Simulation summary

Calculations on beryllium substituting for aluminum in Y3Al5O12 garnet (on the 24d site with 4 O neighbours at a mean 1.77 Å) with DD-RSH-CAM yield a distance from the Be atom to its nearest neighbour, O (charge +3) of 1.47 Å, a displacement of the Be atom from the lattice site (charge +3) of 1.49 Å, a distance from the Be atom to its nearest neighbour, O (charge +2) of 1.49 Å, a displacement of the Be atom from the lattice site (charge +2) of 0.68 Å, a distance from the Be atom to its nearest neighbour, O (charge 0) of 1.65 Å and a displacement of the Be atom from the lattice site (charge 0) of 0.23 Å.